Computed values

Task: estimate the r2SCAN+rVV10 result for an adsorbed Pd3 cluster on otherwise adsorbate-free wurtzite ZnO(10-10) (energetically preferred flat adsorption geometry).
Answer: shortest Pd-Pd distance in the cluster 2.57 Å, shortest bond length to surface O 2.12 Å, Σq_Bader over the cluster atoms 0.18 e, Hirshfeld net spin population N↑ − N↓ of the cluster 1.8 μ_B and E_adh (vs. isolated cluster at its as-adsorbed geometry, positive if bound) 4.55 eV

Q: What does r2SCAN+rVV10 give for a 6-atom Pd cluster on TiN(111), with a full layer of F in the places of the next N (lowest heaped or upright form) (remark: an idealized termination)?
A: The shortest Pd-Pd distance in the cluster is 2.56 Å, the shortest bond length to surface F is 2.43 Å, the Σq_Bader over the cluster atoms is 0.30 e, the Hirshfeld net spin population N↑ − N↓ of the cluster is 2.3 μ_B and the E_adh (vs. isolated cluster at its as-adsorbed geometry, positive if bound) is 0.96 eV.

Task: estimate the PBEsol result for Pd_5 on clean RuAl(110) (energetically best mounded or standing shape).
Answer: shortest Pd-Pd distance in the cluster 2.65 Å, shortest bond length to surface Al 2.43 Å, Σq_Bader over the cluster atoms -1.70 e, Hirshfeld net spin population N↑ − N↓ of the cluster 0.0 μ_B and E_adh (vs. isolated cluster at its as-adsorbed geometry, positive if bound) 11.25 eV